First-principles data

r2SCAN+rVV10 run on YFBr2, Te substituting for Br in a sheet, 1 in 18 finished: net spin magnetization integrated over the cell = 1 μB, largest on-site spin moment = 0.660 μB
GAM run on Ba2O4Ti (P21/c), rhodium atom occupying a titanium lattice site, 1 out of 4 finished: net spin magnetization integrated over the cell = 0.999 μB, largest on-site spin moment = 0.535 μB
PBEsol+SOC run on GdInO3 (P63cm), hafnium atom occupying a gadolinium lattice site (site 2 of 2), 1 out of 6 (remark: doubtful) finished: net spin magnetization integrated over the cell = 34.41 μB, largest on-site spin moment = 6.732 μB, maximum absolute site-resolved orbital moment m_orb = 0.033 μB
DFT (PBEsol) run on kesterite Cu2ZnGeS4 (I-4), W substituting for Ge, 1 in 4 finished: net spin magnetization integrated over the cell = 1.926 μB, largest on-site spin moment = 0.946 μB
DFT (PBEsol) run on AcO3Sc (Imma), zirconium atom occupying an actinium lattice site, 1 out of 8 finished: net spin magnetization integrated over the cell = 1 μB
PBEsol+SOC run on M-type GdO4Ta, iridium atom occupying a tantalum lattice site, 1 out of 4 (remark: doubtful) finished: net spin magnetization integrated over the cell = 26.66 μB, largest on-site spin moment = 6.735 μB, maximum absolute site-resolved orbital moment m_orb = 0.160 μB
r2SCAN meta-GGA run on O4SiZr (I41/amd), beryllium atom occupying a silicon lattice site, 25% Be substitution finished: net spin magnetization integrated over the cell = 2 μB, largest on-site spin moment = 0.353 μB
r2SCAN meta-GGA run on NaRhSe2 (R-3m), neutral rhodium-on-sodium antisite, cell size N_atoms = 28 finished: net spin magnetization integrated over the cell = 1.999 μB, largest on-site spin moment = 1.384 μB
HLE17 run on CuSiO3 (Pmma), Al substituting for Si, 8.33% Al (remark: not the ground state) finished: net spin magnetization integrated over the cell = 10.98 μB, largest on-site spin moment = 0.616 μB
DFT (PBEsol) run on N3Na (R-3m), neutral interstitial oxygen, cell size N_atoms = 32 finished: net spin magnetization integrated over the cell = 2 μB, largest on-site spin moment = 0.505 μB
DFT (PBEsol) run on α-La2O9W2, europium atom occupying a lanthanum lattice site (site 1 of 2), 1 out of 4 finished: net spin magnetization integrated over the cell = 6 μB, largest on-site spin moment = 6.088 μB
vdW-DF run on SrO2 (Cmcm), Lu substituting for Sr, 1 in 12 finished: net spin magnetization integrated over the cell = 1 μB, largest on-site spin moment = 0.468 μB
DFT (PBEsol) run on BaMnO4Sr (I4mm), aluminum atom occupying a manganese lattice site, 1 out of 4 (remark: doubtful: the moment doesn't fit the electron count, so bands are partly filled on this k-mesh) finished: net spin magnetization integrated over the cell = 2.166 μB, largest on-site spin moment = 2.339 μB
SCAN run on Li2O (P42/mnm), P substituting for O, 1 in 8 finished: net spin magnetization integrated over the cell = 1 μB, largest on-site spin moment = 0.354 μB
mBJ run on rock-salt MgSe (Fm-3m), rhenium atom occupying a magnesium lattice site, 1 out of 16 finished: net spin magnetization integrated over the cell = 1 μB, largest on-site spin moment = 0.913 μB
vdW-DF-cx run on HfSn2SiO8 (I-4m2), neutral Sn vacancy (8-fold site), 48-atom cell (remark: doubtful) finished: net spin magnetization integrated over the cell = 0.282 μB, largest on-site spin moment = 0.079 μB
DFT-LDA run on Ge11Si5 (Cm), neutral Si vacancy (site 3 of 5), 48-atom cell (remark: doubtful) finished: net spin magnetization integrated over the cell = 0.000 μB
DFT (PBEsol) run on F5MnSr (C2/c), cadmium atom occupying a manganese lattice site, 1 out of 4 (remark: not the ground state) finished: net spin magnetization integrated over the cell = 11 μB, largest on-site spin moment = 3.037 μB
DFT-LDA run on CrS4Se2W2 (P3m1), neutral selenium-on-tungsten antisite (site 2 of 2), cell size N_atoms = 36 finished: net spin magnetization integrated over the cell = 0.000 μB, largest on-site spin moment = 0.006 μB
DFT (PBEsol) run on ordered MoS1.4Se0.2Te0.4, iodine atom occupying a tellurium lattice site (site 2 of 2) in a sheet, 16.7% I substitution finished: net spin magnetization integrated over the cell = 1 μB, largest on-site spin moment = 0.381 μB
r2SCAN meta-GGA run on Hf2O8SiTi (I-4m2), aluminum atom occupying a silicon lattice site, 1 out of 4 finished: net spin magnetization integrated over the cell = 0.997 μB, largest on-site spin moment = 0.143 μB
r2SCAN+rVV10 run on ordered InP0.125As0.875 (Amm2), iron atom occupying an indium lattice site (site 3 of 5), 1 out of 16 finished: net spin magnetization integrated over the cell = 5 μB, largest on-site spin moment = 3.597 μB
r2SCAN meta-GGA run on Al3N6Sc2Y (P-3m1), cadmium atom occupying a scandium lattice site, 1 out of 8 finished: net spin magnetization integrated over the cell = 0.922 μB, largest on-site spin moment = 0.115 μB
HSE06+D3(BJ) run on S5Se3VW3 (P3m1), neutral selenium vacancy (site 1 of 3), cell size N_atoms = 36 finished: net spin magnetization integrated over the cell = 1 μB, largest on-site spin moment = 0.306 μB